compound & case & method & remark & result \\
\hline
amorphous-phase HfSiO4 & reaction Si-O + CH3OH → Si-OCH3 + H-O of one molecule with one Si-O bond, at one 1.62 Å bond picked for a low transition state, with the attacked Si bonded to 4 O, and the leaving O to 1 Si and 2 Hf at angles of 93° and 171° to the bond, at the transition state & r2SCAN+rVV10 & a learned potential made the glass; other bonds change too; the highest of 2 saddles; the attacked bond doesn't fully break; a higher saddle may lie on the way & net charge on the attacked Si by Bader partitioning 3.24 e; partial charge (Bader) on the leaving O -1.47 e; q_Bader(O of the molecule) -1.23 e; Bader effective charge of the H atom that undergoes transfer 0.66 e \\
hydrogenated amorphous silicon, with 10% H (modelled as H12Si108) & reaction Si-Si + H2S → Si-SH + H-Si of one molecule with one Si-Si bond, at one 2.41 Å bond picked as typical, with the attacked Si bonded to 4 Si, and the leaving Si to 4 Si at angles of 90°, 107° and 118° to the bond, in the product & r2SCAN+rVV10 & a learned potential made the glass & net charge on the attacked Si by Bader partitioning 0.46 e; partial charge (Bader) on the leaving Si 0.52 e; q_Bader(S of the molecule) -0.65 e; Bader effective charge of the H atom that undergoes transfer -0.64 e \\
hydrogenated amorphous silicon carbon nitride (SiCN:H) with 21 at.% H (model composition Si46N32C26H28) & reaction Si-H + H2 → Si-H + H2 of one molecule with one Si-H bond, at one 1.49 Å bond picked for a low transition state, with the attacked Si bonded to 1 H, 1 N and 2 C, and the leaving H to 1 Si, in the product & r2SCAN+rVV10 & the glass is a bond-switching model & net charge on the attacked Si by Bader partitioning 2.63 e; Bader charge of the molecule's attacking hydrogen -0.67 e \\
amorphous SiOₓ with x = 1.5 (modelled as Si44O66) & reaction Si-O + H2 → Si-H + H-O of one molecule with one Si-O bond, at one 1.66 Å bond picked for a low transition state, with the attacked Si bonded to 2 O and 2 Si, and the leaving O to 2 Si at an angle of 147° to the bond, with the molecule beside it, before it reacts & r2SCAN+rVV10 & the glass is a bond-switching model & net charge on the attacked Si by Bader partitioning 1.72 e; partial charge (Bader) on the leaving O -1.64 e; Bader charge of the molecule's attacking hydrogen 0.01 e; Bader effective charge of the H atom that undergoes transfer -0.01 e \\
organosilica glass (SiCOH) with Si:CH3 = 3:1 (model composition Si30C10O55H30) & reaction Si-CH3 + HBr → Si-Br + CH4 of one molecule with one Si-CH3 bond, molecule in place ahead of cleavage of one typical 1.83 Å bond, between the attacked Si center with 3 O and 1 C ligands and a leaving C connected to 3 H and 1 Si at 110, 110 and 112 degrees to that bond & r2SCAN+rVV10 & the glass is a bond-switching model & net charge on the attacked Si by Bader partitioning 3.14 e; partial charge (Bader) on the leaving C -0.75 e; q_Bader(Br of the molecule) -0.20 e; Bader effective charge of the H atom that undergoes transfer 0.21 e \\
amorphous-phase Si4O5N2 & reaction Si-O + H2 → Si-H + H-O of one molecule with one Si-O bond, before the molecule approaches, at one typical 1.62 Å bond: attacked Si has 3 O and 1 N neighbours, leaving O has 2 Si neighbours at 124° to the bond & r2SCAN+rVV10 & a learned potential made the glass & net charge on the attacked Si by Bader partitioning 3.23 e; partial charge (Bader) on the leaving O -1.63 e \\
a-SiOC (9 at.% C, H-free, Si42C10O64 supercell) & reaction Si-O + HBr → Si-Br + H-O of one molecule with one Si-O bond, transition structure for one 1.67 Å bond taken as typical, between an attacked Si with 3 O and 1 C nearest neighbours and a leaving O with 2 Si at 131° to the bond & r2SCAN+rVV10 & the glass is a bond-switching model & net charge on the attacked Si by Bader partitioning 2.94 e; partial charge (Bader) on the leaving O -1.53 e; q_Bader(Br of the molecule) -0.59 e; Bader effective charge of the H atom that undergoes transfer 0.65 e \\
amorphous SiOCN with 11% H (modelled as Si40O40N18C10H14) & reaction Si-C + HCl → Si-Cl + H-C of one molecule with one Si-C bond, at one 2.03 Å bond picked for a low transition state, with the attacked Si bonded to 1 O, 1 N and 2 C, and the leaving C to 4 Si at angles of 99°, 115° and 116° to the bond, at the transition state & r2SCAN+rVV10 & the glass is a bond-switching model; the highest of 2 saddles & net charge on the attacked Si by Bader partitioning 2.88 e; partial charge (Bader) on the leaving C -2.41 e; q_Bader(Cl of the molecule) -0.64 e; Bader effective charge of the H atom that undergoes transfer 0.29 e \\
organosilicate glass (SiCOH) with CH2 as a quarter of its bridges (modelled as Si32C16O48H32) & reaction Si-O + CH3OH → Si-OCH3 + H-O of one molecule with one Si-O bond, at one 1.62 Å bond picked as typical, with the attacked Si bonded to 4 O, and the leaving O to 2 Si at an angle of 128° to the bond, at the transition state & r2SCAN+rVV10 & the glass is a bond-switching model & net charge on the attacked Si by Bader partitioning 3.25 e; partial charge (Bader) on the leaving O -1.49 e; q_Bader(O of the molecule) -1.40 e; Bader effective charge of the H atom that undergoes transfer 0.67 e \\
hydrogenated amorphous silicon carbide (SiC:H) with 42% H (modelled as Si40C44H60) & reaction Si-C + HCl → Si-Cl + H-C of one molecule with one Si-C bond, at one 1.9 Å bond picked for a low transition state, with the attacked Si bonded to 4 C, and the leaving C to 4 Si at angles of 84°, 104° and 136° to the bond, with the molecule beside it, before it reacts & r2SCAN+rVV10 & the glass is a bond-switching model & net charge on the attacked Si by Bader partitioning 2.78 e; partial charge (Bader) on the leaving C -2.71 e; q_Bader(Cl of the molecule) -0.45 e; Bader effective charge of the H atom that undergoes transfer 0.35 e \\
amorphous Hf2Si2O5N2 & reaction Si-N + H2 → Si-H + H-N of one molecule with one Si-N bond, at one 1.68 Å bond picked as typical, with the attacked Si bonded to 2 O and 2 N, and the leaving N to 2 Si and 1 Hf at angles of 126° and 134° to the bond, with the molecule beside it, before it reacts & r2SCAN+rVV10 & a learned potential made the glass & net charge on the attacked Si by Bader partitioning 3.17 e; partial charge (Bader) on the leaving N -2.18 e; Bader charge of the molecule's attacking hydrogen -0.01 e; Bader effective charge of the H atom that undergoes transfer -0.01 e \\
amorphous SiOₓ with x = 1.75 (modelled as Si40O70) & reaction Si-O + HBr → Si-Br + H-O of one molecule with one Si-O bond, at one 1.65 Å bond picked for a low transition state, with the attacked Si bonded to 3 O and 1 Si, and the leaving O to 2 Si at an angle of 135° to the bond, in the product & r2SCAN+rVV10 & the glass is a bond-switching model & net charge on the attacked Si by Bader partitioning 2.28 e; partial charge (Bader) on the leaving O -1.50 e; q_Bader(Br of the molecule) -0.66 e; Bader effective charge of the H atom that undergoes transfer 0.68 e \\
silicon-rich hydrogenated amorphous silicon nitride (SiN:H) with 13% H (modelled as Si52N56H16) & reaction Si-H + H2 → Si-H + H2 of one molecule with one Si-H bond, at one 1.48 Å bond picked as typical, with the attacked Si bonded to 1 H and 3 N, and the leaving H to 1 Si, before the molecule comes & r2SCAN+rVV10 & the glass is a bond-switching model & net charge on the attacked Si by Bader partitioning 2.99 e; partial charge (Bader) on the leaving H -0.67 e \\
amorphous La2Si2O7 & reaction Si-O + NH3 → Si-NH2 + H-O of one molecule with one Si-O bond, at one 1.63 Å bond picked for a low transition state, with the attacked Si bonded to 4 O, and the leaving O to 1 Si and 2 La at angles of 100° and 130° to the bond, before the molecule comes & r2SCAN+rVV10 & a learned potential made the glass & net charge on the attacked Si by Bader partitioning 3.22 e; partial charge (Bader) on the leaving O -1.53 e \\
organosilicate glass (SiCOH) with one methyl group to each Si (modelled as Si22C22O33H66) & reaction Si-O + CH3OH → Si-OCH3 + H-O of one molecule with one Si-O bond, at one 1.63 Å bond picked for a low product, with the attacked Si bonded to 4 O, and the leaving O to 2 Si at an angle of 128° to the bond, with the molecule beside it, before it reacts & r2SCAN+rVV10 & the glass is a bond-switching model & net charge on the attacked Si by Bader partitioning 3.26 e; partial charge (Bader) on the leaving O -1.64 e; q_Bader(O of the molecule) -1.19 e; Bader effective charge of the H atom that undergoes transfer 0.62 e \\
low-density amorphous SiO2 network & reaction Si-O + H2 → Si-H + H-O of one molecule with one Si-O bond, transition state for attack on a representative 1.62 Å Si–O bond, attacked Si coordinated by 4 O, leaving O by 2 Si at 129° to that bond & r2SCAN+rVV10 & the glass is a bond-switching model & net charge on the attacked Si by Bader partitioning 3.21 e; partial charge (Bader) on the leaving O -1.56 e; Bader charge of the molecule's attacking hydrogen -0.60 e; Bader effective charge of the H atom that undergoes transfer 0.59 e \\